| compound | system | theory | remark | result |
|---|---|---|---|---|
| Cl-doped MgZnO2 (Pmc2₁), 3.12% Cl_O, 1.3×10²¹ cm⁻³ | ordered alloy, periodic array of neutral dopants, site beside 2 Mg and 2 Zn, at the undoped r2SCAN lattice, site symmetry m, no spin-orbit coupling | TASK on r²SCAN geometries | the same calculation in HSE06 missed its lab check; another form is close in energy, and other methods may prefer it | rise of the absorption edge (undoped host with as many electrons in rigid bands) 1.032 eV; optical effective mass (undoped host with as many electrons in rigid bands) 0.515 m_e; unscreened plasma energy (undoped host with as many electrons in rigid bands) 1.88 eV |
| ZnSe:P (F-43m, N_P = 3.4×10²⁰ cm⁻³, 1.56% of Se sites) | periodic charge-neutral doping, pristine r2SCAN lattice constants, SOC not included | r2SCAN meta-GGA | the same calculation in HSE06 missed its lab check | rise of the absorption edge (undoped host with as many holes in rigid bands) 0.186 eV; optical effective mass (undoped host with as many holes in rigid bands) 0.680 m_e; unscreened plasma energy (undoped host with as many holes in rigid bands) 0.835 eV |
| InGaZnO4:Br (R3m) at a doping concentration of 7.7×10²⁰ cm⁻³ (1.56% of O replaced) | layered crystal, Ga and Zn never sharing a layer, neutral dopant supercell, site bonded to 1 Ga and 3 Zn, cell not relaxed after doping (undoped r2SCAN lattice), no spin-orbit | TASK on r²SCAN geometries | the same calculation in HSE06 missed its lab check | rise of the absorption edge (undoped host with as many electrons in rigid bands) 0.922 eV; optical effective mass (undoped host with as many electrons in rigid bands) 0.402 m_e; unscreened plasma energy (undoped host with as many electrons in rigid bands) 1.62 eV |
| InAs:Mn (F-43m, N_Mn = 5.6×10²⁰ cm⁻³, 3.12% of In sites) | neutral dopants in a periodic supercell, lattice constants fixed at the undoped r2SCAN+rVV10 values, without SOC | LAK on r²SCAN geometries | the same calculation in HSE06 missed its lab check | rise of the absorption edge (undoped host with as many holes in rigid bands) 0.353 eV; optical effective mass (undoped host with as many holes in rigid bands) 0.490 m_e; unscreened plasma energy (undoped host with as many holes in rigid bands) 1.25 eV |
| InGaZnO4:Ti (R3m) at a doping concentration of 4.9×10²⁰ cm⁻³ (4% of Zn replaced) | Ga and Zn on separate crystal planes, periodically arranged neutral dopants, cell fixed to the undoped r2SCAN one, spin-orbit interaction omitted | LAK on r²SCAN geometries | the same calculation in HSE06 missed its lab check | rise of the absorption edge (undoped host with as many electrons in rigid bands) 1.119 eV; optical effective mass (undoped host with as many electrons in rigid bands) 0.417 m_e; unscreened plasma energy (undoped host with as many electrons in rigid bands) 1.80 eV |
| Zn2SnO4 (P4122) with 3.12% Cl substitution for O (1.5×10²¹ cm⁻³) | ordered neutral dopant array, site next to 3 zinc and 1 tin atoms, undoped r2SCAN cell, site symmetry 1, no spin-orbit coupling | r2SCAN meta-GGA | the same calculation in HSE06 missed its lab check | rise of the absorption edge (undoped host with as many electrons in rigid bands) 1.375 eV; optical effective mass (undoped host with as many electrons in rigid bands) 0.471 m_e; unscreened plasma energy (undoped host with as many electrons in rigid bands) 2.13 eV |
| cubic ZnS (F-43m) with Br on 1.56% of the S sites (4.0×10²⁰ cm⁻³) | periodic array of neutral dopants, at the undoped r2SCAN lattice, no spin-orbit coupling | r2SCAN meta-GGA | the same calculation in HSE06 missed its lab check | rise of the absorption edge (undoped host with as many electrons in rigid bands) 0.794 eV; optical effective mass (undoped host with as many electrons in rigid bands) 0.360 m_e; unscreened plasma energy (undoped host with as many electrons in rigid bands) 1.24 eV |
| bromine-doped R3m InGaZnO4 with a dopant concentration of 3.1×10²¹ cm⁻³ (6.25% of the oxygen sites) | Ga, Zn in separate layers, ordered array of neutral dopants, site adjacent to 1 Ga and 3 Zn atoms, undoped-host r2SCAN cell, site point group 3m, SOC off | TASK on r²SCAN geometries | the same calculation in HSE06 missed its lab check; the structure may be peculiar to so small a cell | rise of the absorption edge (undoped host with as many electrons in rigid bands) 1.906 eV; optical effective mass (undoped host with as many electrons in rigid bands) 0.655 m_e; unscreened plasma energy (undoped host with as many electrons in rigid bands) 2.54 eV |
| CdTe:P (F-43m, N_P = 2.3×10²⁰ cm⁻³, 1.56% of Te sites) | neutral dopants in a periodic supercell, lattice constants fixed at the undoped r2SCAN+rVV10 values, without SOC | LAK on r²SCAN geometries | the same calculation in HSE06 missed its lab check | rise of the absorption edge 0.139 eV; optical effective mass of the holes 0.627 m_e; unscreened plasma energy 0.704 eV |
| heavily calcium-doped InP (F-43m, 1.2×10²¹ dopant atoms/cm³ on 6.25% of the indium sites) | neutral dopants in a periodic supercell, lattice constants fixed at the undoped r2SCAN+rVV10 values, without SOC | LAK on r²SCAN geometries | the same calculation in HSE06 missed its lab check | rise of the absorption edge 0.537 eV; optical effective mass of the holes 0.804 m_e; unscreened plasma energy 1.45 eV |
| ZnTe:Br (F-43m, N_Br = 5.6×10²⁰ cm⁻³, 3.12% of Te sites) | neutral dopants in a periodic supercell, lattice constants fixed at the undoped r2SCAN+rVV10 values, without SOC | r2SCAN meta-GGA | the same calculation in HSE06 missed its lab check | rise of the absorption edge (undoped host with as many electrons in rigid bands) 0.631 eV; optical effective mass (undoped host with as many electrons in rigid bands) 0.251 m_e; unscreened plasma energy (undoped host with as many electrons in rigid bands) 1.75 eV |
| γ-InSe (R3m) with 2 at.% of the In sublattice occupied by Si (3.4×10^20 cm^-3) | bulk, neutral dopants in a periodic supercell, site with 3 Se and 1 In neighbors below the layer midplane (along z), pristine r2SCAN+rVV10 lattice constants, 3m site symmetry, SOC neglected | r²SCAN on r²SCAN+rVV10 geometries | the same calculation in HSE06 missed its lab check; another form is close in energy, and other methods may prefer it | rise of the absorption edge (undoped host with as many electrons in rigid bands) 0.831 eV; optical effective mass (undoped host with as many electrons in rigid bands) 0.314 m_e; unscreened plasma energy (undoped host with as many electrons in rigid bands) 1.22 eV |
| tantalum-doped β-Ga2O3 (C2/m) at a doping level of 9.5×10²⁰ cm⁻³ (2.5% of the gallium sites) | periodically repeated neutral dopants, site with 6 O neighbors and point symmetry m, r2SCAN lattice constants of the pristine host, no SOC | TASK on r²SCAN geometries | the same calculation in HSE06 missed its lab check | rise of the absorption edge (undoped host with as many electrons in rigid bands) 0.982 eV; optical effective mass (undoped host with as many electrons in rigid bands) 0.438 m_e; unscreened plasma energy (undoped host with as many electrons in rigid bands) 1.73 eV |
| heavily nitrogen-doped ZnSe (F-43m, 1.4×10²¹ dopant atoms/cm³ on 6.25% of the selenium sites) | periodic charge-neutral doping, pristine r2SCAN lattice constants, SOC not included | r2SCAN meta-GGA | the same calculation in HSE06 missed its lab check | rise of the absorption edge (undoped host with as many holes in rigid bands) 0.428 eV; optical effective mass (undoped host with as many holes in rigid bands) 0.717 m_e; unscreened plasma energy (undoped host with as many holes in rigid bands) 1.63 eV |
| I_S-doped cubic ZnS (F-43m) at 3.12% S-site occupancy (8.0×10^20 cm^-3) | periodic charge-neutral doping, pristine r2SCAN lattice constants, SOC not included | TASK on r²SCAN geometries | the same calculation in HSE06 missed its lab check | rise of the absorption edge (undoped host with as many electrons in rigid bands) 0.983 eV; optical effective mass (undoped host with as many electrons in rigid bands) 0.488 m_e; unscreened plasma energy (undoped host with as many electrons in rigid bands) 1.50 eV |